{"formula": "C7H7N2O8Pr", "sg": "P-1", "xc": "r²SCAN+rVV10 shifted to the HSE06 gap", "RI at 589 nm (vibration direction 44° from a)": 1.56, "refractive index at 589 nm in a direction 56° from the b axis": 1.77, "principal index of refraction at λ = 589 nm with vibration direction 48° from c": 1.86}
{"formula": "LaCoTeO6", "sg": "P312", "xc": "r²SCAN+U shifted to the HSE06 gap", "index of refraction at 589 nm for light polarized perpendicular to the c-axis": 2.05, "n_c(589 nm)": 1.99}
{"formula": "LaC2AtO6", "sg": "C2/c", "xc": "r²SCAN shifted to the HSE06 gap+SOC", "b-axis refractive index at 589 nm": 1.80, "RI at 589 nm (vibration direction 16° from a)": 1.81, "principal index of refraction at λ = 589 nm with vibration direction 48° from c": 2.05}
{"formula": "SrBe(OH)4", "sg": "I41/acd", "xc": "r²SCAN shifted to the HSE06 gap", "index of refraction at 589 nm for light polarized perpendicular to the c-axis": 1.57, "n_c(589 nm)": 1.55}
{"formula": "BiZn2ScO6", "sg": "R3", "xc": "r²SCAN shifted to the HSE06 gap", "index of refraction at 589 nm for light polarized perpendicular to the c-axis": 2.23, "n_c(589 nm)": 2.18}
{"formula": "CsLiSeO3·2H2O", "sg": "Cm", "xc": "r²SCAN shifted to the HSE06 gap", "589 nm index of refraction with vibration direction nearly normal to (001)": 1.58, "RI at 589 nm (vibration direction 10° from a)": 1.64, "b-axis refractive index at 589 nm": 1.65}
{"formula": "Y2VO5", "sg": "C2/c", "xc": "r²SCAN+U shifted to the HSE06 gap", "b-axis refractive index at 589 nm": 1.94, "n_c(589 nm)": 1.95, "refractive index along a* (λ = 589 nm)": 2.01}
{"formula": "double perovskite Ca2LaRuO6", "xc": "r²SCAN shifted to the HSE06 gap", "RI at 589 nm (vibration direction 62° from a)": 2.29, "b-axis refractive index at 589 nm": 2.35, "principal index of refraction at λ = 589 nm with vibration direction 27° from c": 2.37}
{"formula": "KMnPuSe3", "sg": "Cmcm", "xc": "r²SCAN+rVV10 shifted to the HSE06 gap", "refractive index at 589 nm for light polarized along a": 2.43, "b-axis refractive index at 589 nm": 2.20, "n_c(589 nm)": 2.51}
{"formula": "Ga2SnTe4", "sg": "Cccm", "xc": "r²SCAN+rVV10 shifted to the HSE06 gap", "refractive index at 589 nm for light polarized along a": 4.96, "b-axis refractive index at 589 nm": 5.00, "n_c(589 nm)": 3.99}
{"formula": "Hg3GeTe2F6", "sg": "C2/m", "xc": "r²SCAN+rVV10 shifted to the HSE06 gap", "RI at 589 nm (vibration direction 24° from a)": 2.33, "b-axis refractive index at 589 nm": 2.58, "principal index of refraction at λ = 589 nm with vibration direction 34° from c": 2.67}
{"formula": "BaPdF6", "sg": "R-3", "xc": "r²SCAN shifted to the HSE06 gap", "index of refraction at 589 nm for light polarized perpendicular to the c-axis": 1.69, "n_c(589 nm)": 1.70}